compound	case	theory	remark	result
tetragonal (P42/nmc) ZrO2 with Zn on 9.38% of the cation sites and compensating vacancies on 4.69% of the O sites	stress-free, one quasi-random Zr29Zn3O61 cell	r2SCAN+rVV10	this method missed its lab check; the tetragonal cell is distorted, and is tetragonal only on average	tr(ε^S)/3 (static, relative) 27.9; smallest principal value of εr^S (static) 25.4; intermediate principal low-frequency dielectric constant at constant strain, ionic plus electronic 27.4; maximum principal value of the clamped static dielectric tensor (constant strain) 30.8
ZrO2:Yb (Pca2₁, 6.25% cation-site substitution, 1.56% of O sites vacant for charge balance)	zero pressure, one Zr30Yb2O63 SQS	LDA	-	tr(ε^S)/3 (static, relative) 24.7; εaa(0) at fixed strain, a being the long axis 20.9; εb at fixed strain (static) 26.1; κ along the polar axis c (static, fixed strain) 27.1
perovskite (SrTiO3)_8 cell with 1 O missing and Sc occupying 2 of the Ti positions	most stable configuration found, fully relaxed, P1 symmetry, pseudocubic a ≤ b ≤ c, clamped single-domain values at 0 K	PBEsol	the same calculation in r2SCAN+rVV10 missed its lab check; a very soft mode makes the permittivity uncertain along one axis; the cell is polar, so this may be a frozen ferroelectric's response; omits the quantum motion that keeps real SrTiO3 non-polar	avg. static dielectric constant κ 121; a-axis static dielectric constant 140; b-axis static k value 156; static relative permittivity along the c axis 68.7
rutile TiO2 with 4 Ti replaced by Al and 2 oxygen vacancies in a supercell of 16 formula units	lowest arrangement found, stress-free, space group C2/m, the ideal rutile cell's axes a ≤ b, single domain at 0 K and fixed strain	PBEsol	the same calculation in r2SCAN+rVV10 missed its lab check; undoped rutile TiO2 comes out much too soft	avg. static dielectric constant κ 31.5; a-axis static dielectric constant 22.4; b-axis static k value 21.1; static relative permittivity along the c axis 50.9
ZrO2:Sr (Pca2₁, 3.12% cation-site substitution, 1.56% of O sites vacant for charge balance)	(001) film, +2% biaxial strain, one Zr31SrO63 SQS	LDA	not checked against measurements	tr(ε^S)/3 (static, relative) 26.9; static dielectric constant normal to the film at fixed strain 28.2; one third of the trace of the optical dielectric tensor 5.43; εaa(0) at fixed strain, a being the long axis 23.0; εb at fixed strain (static) 29.7; κ along the polar axis c (static, fixed strain) 28.2
Hf0.5Zr0.5O2:Y (Pca2₁, 6.25% cation-site substitution, 1.56% of O sites vacant for charge balance)	(001) film, 0% biaxial strain, one Hf15Zr15Y2O63 SQS	LDA	not checked against measurements	tr(ε^S)/3 (static, relative) 22.8; static dielectric constant normal to the film at fixed strain 24.2; one third of the trace of the optical dielectric tensor 5.24; εaa(0) at fixed strain, a being the long axis 19.9; εb at fixed strain (static) 24.4; κ along the polar axis c (static, fixed strain) 24.2
monoclinic (P21/c) ZrO2 with Gd on 12.5% of the cation sites, Ti on 6.25% of the cation sites and compensating vacancies on 3.12% of the O sites	stress-free, one quasi-random Zr26Gd4Ti2O62 cell	HSE06	-	tr(ε^S)/3 (static, relative) 20.4; smallest principal value of εr^S (static) 17.1; intermediate principal low-frequency dielectric constant at constant strain, ionic plus electronic 21.2; maximum principal value of the clamped static dielectric tensor (constant strain) 22.7
t-phase HfO2 (space group P42/nmc) with 3.12 cation% Ba and 6.25 cation% Nb	zero pressure, one Hf29Nb2BaO64 SQS	PBEsol	the same calculation in r2SCAN+rVV10 missed its lab check; the tetragonal cell is distorted, and is tetragonal only on average	tr(ε^S)/3 (static, relative) 32.8; smallest principal value of εr^S (static) 24.3; intermediate principal low-frequency dielectric constant at constant strain, ionic plus electronic 33.9; maximum principal value of the clamped static dielectric tensor (constant strain) 40.2
P42/nmc-phase ZrO2 with 6.25% Y and 6.25% Ga cation substitution, compensated by vacancies on 3.12% of the O sites	zero pressure, one Zr28Y2Ga2O62 SQS	HSE06	the same calculation in r2SCAN+rVV10 missed its lab check	tr(ε^S)/3 (static, relative) 31.2; smallest principal value of εr^S (static) 28.1; intermediate principal low-frequency dielectric constant at constant strain, ionic plus electronic 30.1; maximum principal value of the clamped static dielectric tensor (constant strain) 35.5
rutile TiO2 with 2 La for Ti and 1 W for Ti in 8 formula units	lowest arrangement found, stress-free, space group P1, the ideal rutile cell's axes a ≤ b, single domain at 0 K and fixed strain	LDA	the same calculation in r2SCAN+rVV10 missed its lab check; the rutile cell is partly reconstructed; undoped rutile TiO2 comes out much too soft	avg. static dielectric constant κ 25.7; a-axis static dielectric constant 27.3; b-axis static k value 28.0; static relative permittivity along the c axis 21.9
lanthanum-doped TiO2 anatase with interstitial hydrogen (2 La in place of Ti and 2 H_int in 8 formula units)	minimum-energy configuration among those examined, no residual stress, sp. gr. P-1, anatase parent-cell axes (a ≤ b), monodomain at constant strain and 0 K	LDA	the same calculation in r2SCAN+rVV10 missed its lab check; the anatase cell is partly reconstructed	avg. static dielectric constant κ 22.3; a-axis static dielectric constant 25.3; b-axis static k value 25.4; static relative permittivity along the c axis 16.2
Hf0.5Zr0.5O2:Fe (Pca2₁, 12.5% cation-site substitution, 3.12% of O sites vacant for charge balance)	zero pressure, one Hf14Zr14Fe4O62 SQS	r2SCAN+rVV10	-	tr(ε^S)/3 (static, relative) 24.9; εaa(0) at fixed strain, a being the long axis 21.0; εb at fixed strain (static) 24.8; κ along the polar axis c (static, fixed strain) 29.0